At the r2SCAN+rVV10 level, monoclinic NiCoTe4 in No. 12 shows a shear elastic modulus of 22.8 GPa, a Young's modulus of elasticity of 59.4 GPa, a lateral contraction ratio ν of 0.31, a mass density of 7.67 g/cm^3, a bulk modulus of 41.7 GPa and an elastic anisotropy index Aᵁ of 2.5. At the r2SCAN meta-GGA level, orthorhombic Sr4Zn3In in No. 25 shows a number of electrons in occupied 3d states per Zn atom of 10, a centre of gravity of the occupied Zn 3d states with respect to the Fermi energy of -7.25 eV, a number of electrons in occupied 5s states per In atom of 1.7, a centre of gravity of the occupied In 5s states with respect to the Fermi energy of -5.24 eV, a number of electrons in occupied 5p states per In atom of 3.4 and a centre of gravity of the occupied In 5p states with respect to the Fermi energy of -1.32 eV.